WO3 (tungsten trioxide) (P-421m), Bi replacing W (Bi_{W}), Bi doping level: 12.5%; PBEsol; lattice constant a 7.669 Å; lattice constant c 3.900 Å; mean distance from the doped site to its 6 nearest neighbours 2.041 Å; change in volume per atom 2.710 %
SnGe5 (P21/m); HSE06 (remark: doubtful: it includes the strain energy of another functional's geometry); formation energy 0.04 eV/atom
In5GaP5As (P3m1); r²SCAN0; theoretical widest gap near the Fermi level 1.761 eV; theoretical gap between filled and empty levels 1.761 eV
InGa3Te2Se2 (Cm); rev-vdW-DF2; formation energy -0.38 eV/atom
(100)-oriented K3F2Br surface (Immm), 8.5 Å thin film; PBEsol; theoretical smallest direct gap 3.913 eV
rhombohedral LaAlO3 (R-3c), Ta substituting for La, 1 in 8; PBEsol; substitution energy 7.33 eV
InCaSr2N (P4/mmm); r²SCAN+SOC; density of states within about 0.4 eV of the Fermi level 0.766 states/eV per atom
Heusler Co2MnSi, Ti replacing Co (Ti_{Co}), 1 of 16 replaced; HSE06; density of states within about 0.4 eV of the Fermi level 0.216 states/eV per atom; spin polarisation near the Fermi level 40.87 %; net spin moment of the cell 41.06 μB; largest spin moment on one atom 3.552 μB
Ir3Rh (P4/mmm), neutral Ir vacancy (next to 8 Ir and 4 Rh), 32-atom cell, Ir-rich; PBEsol; formation energy 1.85 eV
Ba2PdAu3Ga4 (P-4m2), neutral Ga vacancy (site 2 of 3), 30-atom cell; HSE06; density of states within about 0.4 eV of the Fermi level 0.472 states/eV per atom
SrPd5Bi2, (001) film, about 12 Å thick (on the ordered crystal's own axes), with Sb for the outermost Bi; HSE06; density of states within about 0.2 eV of the Fermi level 0.473 states/eV per atom
(100)-oriented TiGeO4 surface (C2/m), 9.3 Å thin film; HSE06; ionization potential 7.24 eV
Ti4TaAl5 (P4/mmm), (110) surface, 5.9 Å film; r2SCAN; mean distance to the nearest neighbour 2.790 Å; distance between the film's outermost nuclei 4.065 Å; shortest distance between two atoms 2.773 Å
Cu2Al3 (P-3m1), (11-20) surface, 4.1 Å film; LDA; density of states within about 0.2 eV of the Fermi level 0.343 states/eV per atom
Zr5Sc4 (I4/mmm); PET-OMAD-S (machine-learned potential); formation energy 0.01 eV/atom
GaAg2BaGe, (100)-cut slab, ≈9-Å-thick layer, indices in the ordered crystal's lattice basis; r2SCAN; work function 3.60 eV
MnGe2 (Fmmm); r2SCAN (remark: doubtful); orbital moment of the most magnetic element 0.013 μB
SnAu2Sb (R3m); HISS+SOC; theoretical band gap 0.00 eV
(11-20)-oriented Ga2Ir2ScMg surface (P-3m1), 4.3 Å thin film; HSE12 (remark: doubtful); density of states within about 0.2 eV of the Fermi level 0.246 states/eV per atom
Sc6PTe3Se2 (C2/m); BLYP; density of states within about 0.4 eV of the Fermi level 0.506 states/eV per atom
AlIrSc2 (P4/mmm); PBEsol; formation energy -0.75 eV/atom
Mn2Pd4InSn (R-3m), neutral Sn-on-Pd antisite (next to 1 In, 4 Mn and 3 Sn), 32-atom cell; PBEsol; mean outward shift of the defect site's first shell of neighbours 0.101 Å; largest shift of a host atom 0.329 Å
(11-20)-oriented BaLiP surface (P-6m2), 13.1 Å thin film; HISS; electron affinity 1.75 eV
ordered TlOCl0.5Br0.5 (Pmm2), 2D sheet, 3-layer; LAK (remark: doubtful); electron affinity 7.02 eV